* monoclinic Sc2Pd3Au4 (#12): DFT (LDA) electronic density of states near the Fermi level (within about 0.4 eV) 0.456 states/eV per atom
* hexagonal BaAuCu (#187): DFT (LDA) (remark: doubtful) electronic density of states near the Fermi level (within about 0.4 eV) 0.399 states/eV per atom
* trigonal TiTaC (#156): rev-vdW-DF2 electronic density of states near the Fermi level (within about 0.4 eV) 0.750 states/eV per atom
* rhombohedral Ta4Ti3C7 (#160), Hf_Ti (site 2 of 3), doped with 11.1% hafnium: r²SCAN+SOC electronic density of states near the Fermi level (within about 0.4 eV) 0.271 states/eV per atom
* TiTaRu2 (Cmmm), V substituting for Ti (site 2 of 2), 1 in 6: DFT-HSE06 electronic density of states near the Fermi level (within about 0.4 eV) 0.627 states/eV per atom
* OsTlOCl4, N_O in a sheet, site fraction 1/4: DFT (LDA) electronic density of states near the Fermi level (within about 0.4 eV) 0.559 states/eV per atom
* Hf2TaS3Te3, Sb_Te (site 2 of 3) in a sheet, site fraction 1/9: HSE12s electronic density of states near the Fermi level (within about 0.4 eV) 0.300 states/eV per atom
* L12 VPt3, Mg_Pt, doped with 16.7% magnesium: DFT-HSE06 electronic density of states near the Fermi level (within about 0.4 eV) 0.254 states/eV per atom, spin polarisation in the vicinity of the Fermi level 60.60 %, net magnetic moment of the simulation cell (spin only) 4.244 μ_B, max. atomic spin moment m_s 2.106 μ_B
* orthorhombic SrMg2Au (#63): DFT-HSE06 electronic density of states near the Fermi level (within about 0.4 eV) 0.460 states/eV per atom
* tetragonal RuPt12Pd3 (#123), Ag_Pt (site 4 of 5), site fraction 1/24: DFT-PBEsol electronic density of states near the Fermi level (within about 0.4 eV) 1.438 states/eV per atom
* CrB-type yttrium monosilicide, As_Si, site fraction 1/16: HSEsol electronic density of states near the Fermi level (within about 0.4 eV) 0.408 states/eV per atom
* cubic WMn2 (#227), neutral W_Mn, supercell of 24 atoms: DFT-HSE06 electronic density of states near the Fermi level (within about 0.4 eV) 0.822 states/eV per atom
* tetragonal CuCr5Se8 (#119), Zn_Cr (4-fold site), site fraction 1/10: DFT-PBEsol electronic density of states near the Fermi level (within about 0.4 eV) 0.284 states/eV per atom, spin polarisation in the vicinity of the Fermi level 85.53 %, net magnetic moment of the simulation cell (spin only) 26 μ_B, max. atomic spin moment m_s 3.114 μ_B
* tetragonal Mg2ScZn (#99): DFT (LDA) electronic density of states near the Fermi level (within about 0.4 eV) 0.680 states/eV per atom
* orthorhombic LaNi3PtGa6 (#38): DFT (LDA) electronic density of states near the Fermi level (within about 0.4 eV) 0.406 states/eV per atom
* monoclinic ordered NbMoS3.5Se0.5 (#6), neutral V_S (site 6 of 7), supercell of 24 atoms: HISS electronic density of states near the Fermi level (within about 0.4 eV) 0.266 states/eV per atom
* orthorhombic dimolybdenum nitride (Mo2N) (#59): DFT-r2SCAN electronic density of states near the Fermi level (within about 0.4 eV) 0.387 states/eV per atom
* tetragonal V5S4 (#87), Sb_V (12-fold site), site fraction 1/15: HSEsol electronic density of states near the Fermi level (within about 0.4 eV) 0.395 states/eV per atom
* trigonal niobium digermanide (NbGe2) (#153): r²SCAN+rVV10 electronic density of states near the Fermi level (within about 0.4 eV) 0.331 states/eV per atom
* trigonal K2PdNiH6 (#164), neutral K_i, supercell of 30 atoms: DFT-HSE06 electronic density of states near the Fermi level (within about 0.4 eV) 0.094 states/eV per atom
* YZnGe (P63/mmc), In substituting for Zn, 25% In: DFT (LDA) electronic density of states near the Fermi level (within about 0.4 eV) 0.332 states/eV per atom
* Hf3Nb4C2N5 (P1), P substituting for N (site 3 of 5), 1 in 10: DFT-r2SCAN (remark: doubtful: the cells may differ in a second way, such as a distortion that only some of them made, so their differences needn't come from the stated change) electronic density of states near the Fermi level (within about 0.4 eV) 0.280 states/eV per atom
* TiNb2WC2 (Pm): DFT-r2SCAN electronic density of states near the Fermi level (within about 0.4 eV) 0.451 states/eV per atom
* WC-type molybdenum mononitride (#187), Sb_Mo, doped with 5.56% antimony: DFT-r2SCAN electronic density of states near the Fermi level (within about 0.4 eV) 0.524 states/eV per atom
* Au4In3Sn3Sb2 (Cm), neutral Sb-on-Au antisite (next to 5 In and 3 Sb), 36-atom cell: DFT-HSE06 electronic density of states near the Fermi level (within about 0.4 eV) 0.352 states/eV per atom
* Y4GaAsS2 (P2/m), neutral As vacancy, 32-atom cell: DFT-HSE06 electronic density of states near the Fermi level (within about 0.4 eV) 0.264 states/eV per atom
* cubic Ca2AuGa (#225), neutral Ga_i, supercell of 32 atoms: N12 electronic density of states near the Fermi level (within about 0.4 eV) 0.569 states/eV per atom
* triclinic ordered NbW0.5Mo0.5Se4 (#1), neutral V_Se (site 7 of 8), supercell of 24 atoms: optB88-vdW (remark: doubtful: the cells may differ in a second way, such as a distortion that only some of them made, so their differences needn't come from the stated change) electronic density of states near the Fermi level (within about 0.4 eV) 0.407 states/eV per atom
* Cr3Si-type Nb3Si, Sn_Si, site fraction 1/8: DFT-HSE06 electronic density of states near the Fermi level (within about 0.4 eV) 0.852 states/eV per atom
* monoclinic Ta16V2N9 (#12), dopants close together: BEEF-vdW electronic density of states near the Fermi level (within about 0.4 eV) 0.427 states/eV per atom
* tetragonal nickel disilicide (NiSi2) (#139), Au_Ni, 25% Au doping, -0.75% biaxial strain in the (001) plane: DFT (LDA) electronic density of states near the Fermi level (within about 0.4 eV) 0.354 states/eV per atom
* tetragonal ordered MgIn0.8Ga0.2 (#123), neutral V_Mg (site 3 of 3), supercell of 40 atoms: DFT (LDA) electronic density of states near the Fermi level (within about 0.4 eV) 0.387 states/eV per atom